With PBE, we obtain for rhombohedral ordered InGa₀.₅Al₀.₅O₃ (R3) (remark: without LO-TO splitting) a highest optical phonon frequency at Γ of 627 1/cm.

With PBE, we obtain for cubic Cs₂NaFeF₆ (Fm3̄m) (remark: without LO-TO splitting) a highest optical phonon frequency at Γ of 453 1/cm.

Calculations on GaScAlN3 (Imm2) with PET-OMat-S+D3(BJ) (machine-learned potential) (remark: without LO-TO splitting) yield a highest optical phonon frequency at Γ of 643 1/cm.

With PET-MAD-S 1.6 (machine-learned potential), we obtain for monoclinic Na₆SnWO₈ (P2) (remark: without LO-TO splitting) a highest optical phonon frequency at Γ of 767 1/cm.